First-principles data

| Crystal | Case | Theory | Remark | Result |
|---|---|---|---|---|
| amorphous In-Ga-Zn oxide (In:Ga:Zn = 2:1:1) | O atom (neighbours Ga at 1.82 Å (which has 4 O), In at 2.13 Å (5 O), Zn at 2.21 Å (5 O), In at 2.45 Å (6 O)), defect-free, quenched sample 5, 1 eV broadening, energy scale calibrated to ZnO's measured peak | r2SCAN with half a core hole | such values missed their lab check; a learned potential made the glass | onset energy of the oxygen K-edge NEXAFS spectrum at the 0.25 Mb level 531.68 eV; centroid energy of the O K-edge absorption spectrum between 528 and 548 eV 538.73 eV; position of the 1st of 3 absorption peaks at the O K edge 533.5 eV; O K-edge XAS peak position (peak 2 of 3) 535.7 eV; position of the 3rd of 3 oxygen K-edge X-ray absorption peaks 538.8 eV |
| amorphous In-Ga-Zn oxide (In:Ga:Zn = 3:1:1) | O atom (neighbours Ga at 1.90 Å (which has 5 O), In at 2.01 Å (4 O), In at 2.03 Å (5 O); 2.67 Å from the defect) at an O vacancy (charge 0; the missing O was bonded to 4 In; nearest metals In at 1.9 Å, In at 2.3 Å, In at 2.6 Å, In at 2.6 Å and In at 2.8 Å), 1 eV broadening, energy scale calibrated to ZnO's measured peak | r2SCAN with a full core hole | such values missed their lab check; a learned potential made the glass; it may ionize in a larger cell | onset energy of the oxygen K-edge NEXAFS spectrum at the 0.25 Mb level 531.32 eV; centroid energy of the O K-edge absorption spectrum between 528 and 548 eV 538.88 eV; position of the 1st of 5 absorption peaks at the O K edge 532.3 eV; O K-edge XAS peak position (peak 2 of 5) 533.9 eV; position of the 3rd of 5 oxygen K-edge X-ray absorption peaks 536.3 eV; E_peak (O K-edge XAS, peak 4 of 5) 539.8 eV |
| amorphous indium zinc oxide with an atomic In:Zn ratio of 5:1 | O atom (of a hydroxyl; neighbours Zn at 2.04 Å (which has 4 O), In at 2.20 Å (6 O), Zn at 2.25 Å (4 O); H at 0.965 Å; 0.97 Å from the defect) at interstitial H (charge +1; as a hydroxyl; nearest metals Zn at 2.6 Å, In at 2.7 Å, Zn at 2.8 Å, In at 2.9 Å and In at 3.2 Å), spectral broadening 1 eV, measured ZnO peak used as the energy calibration standard | r2SCAN with a full core hole | such values missed their lab check; a learned potential made the glass | onset energy of the oxygen K-edge NEXAFS spectrum at the 0.25 Mb level 533.31 eV; centroid energy of the O K-edge absorption spectrum between 528 and 548 eV 539.07 eV; position of the 1st of 2 absorption peaks at the O K edge 535.6 eV; O K-edge XAS peak position (peak 2 of 2) 545.4 eV |
| amorphous gallium zinc oxide with an atomic Ga:Zn ratio of 1:5 | O atom (neighbours Zn at 1.95 Å (which has 4 O), Zn at 1.96 Å (4 O), Zn at 2.00 Å (4 O), Ga at 2.11 Å (5 O)), defect-free quenched configuration #3, spectral broadening 1 eV, measured ZnO peak used as the energy calibration standard | LAK with a full core hole on r2SCAN geometries | such values missed their lab check; a learned potential made the glass | onset energy of the oxygen K-edge NEXAFS spectrum at the 0.25 Mb level 531.99 eV; centroid energy of the O K-edge absorption spectrum between 528 and 548 eV 538.56 eV; position of the 1st of 2 absorption peaks at the O K edge 534.2 eV; O K-edge XAS peak position (peak 2 of 2) 544.1 eV |
| amorphous gallium zinc oxide with an atomic Ga:Zn ratio of 5:1 | O atom (of a hydroxyl; neighbours Ga at 1.91 Å (which has 4 O), Ga at 1.94 Å (5 O); H at 0.970 Å; 0.97 Å from the defect) at interstitial H (charge +1; as a hydroxyl; nearest metals Ga at 2.4 Å, Ga at 2.5 Å, Ga at 2.9 Å, Ga at 3.0 Å and Ga at 3.0 Å), spectral broadening 1 eV, measured ZnO peak used as the energy calibration standard | LAK with a full core hole on r2SCAN geometries | such values missed their lab check; a learned potential made the glass | onset energy of the oxygen K-edge NEXAFS spectrum at the 0.25 Mb level 534.25 eV; centroid energy of the O K-edge absorption spectrum between 528 and 548 eV 539.83 eV; position of the 1st of 2 absorption peaks at the O K edge 536.2 eV; O K-edge XAS peak position (peak 2 of 2) 544.1 eV |
| low-density non-crystalline InGaZnO₄ (mass density 5.24 g/cm³) | O atom (neighbours Ga at 1.91 Å (which has 4 O), Ga at 1.91 Å (4 O), In at 2.33 Å (5 O), In at 2.42 Å (6 O)), defect-free quenched configuration #5, spectral broadening 1 eV, measured ZnO peak used as the energy calibration standard | r2SCAN with half a core hole | such values missed their lab check; a learned potential made the glass | onset energy of the oxygen K-edge NEXAFS spectrum at the 0.25 Mb level 532.39 eV; centroid energy of the O K-edge absorption spectrum between 528 and 548 eV 538.74 eV; position of the 1st of 2 absorption peaks at the O K edge 534.4 eV; O K-edge XAS peak position (peak 2 of 2) 538.7 eV |
| amorphous indium zinc oxide with an atomic In:Zn ratio of 1:5 | random O atom, free of defects | r2SCAN with a full core hole | such values missed their lab check; a learned potential made the glass | photon energy at which the O K-edge absorption cross-section rises to 0.25 Mb (mean of 48 sites, 1 eV broadening, calibrated on the experimental ZnO peak) 531.84 eV; lower end of the range of oxygen K-edge onsets across 48 sites (defined at 0.25 Mb, 1 eV spectral broadening, energy axis calibrated with the measured ZnO peak) 531.17 eV; max E_onset of the O K edge (48 sites, σ_abs = 0.25 Mb, broadening 1 eV, aligned to exp. ZnO peak) 532.51 eV; spread (1 s.d.) of the X-ray absorption onset at the oxygen K edge among 48 sites 0.32 eV; average O K-edge XAS onset for the 6 atoms with 2 In and 2 Zn nearest neighbors (σ_abs = 0.25 Mb, 1 eV broadening, calibrated against the measured peak of ZnO) 531.68 eV; average O K-edge XAS onset for the 4 atoms with 1 In and 2 Zn nearest neighbors (σ_abs = 0.25 Mb, 1 eV broadening, calibrated against the measured peak of ZnO) 531.36 eV |
| amorphous indium zinc oxide with an atomic In:Zn ratio of 1:1 | O atom (neighbours Zn at 1.92 Å (which has 4 O), In at 2.16 Å (6 O), In at 2.26 Å (5 O), In at 2.28 Å (6 O)), defect-free quenched configuration #7, spectral broadening 1 eV, measured ZnO peak used as the energy calibration standard | r2SCAN with half a core hole | such values missed their lab check; a learned potential made the glass | onset energy of the oxygen K-edge NEXAFS spectrum at the 0.25 Mb level 531.51 eV; centroid energy of the O K-edge absorption spectrum between 528 and 548 eV 538.52 eV; position of the 1st of 3 absorption peaks at the O K edge 533.9 eV; O K-edge XAS peak position (peak 2 of 3) 539.6 eV; position of the 3rd of 3 oxygen K-edge X-ray absorption peaks 544.6 eV |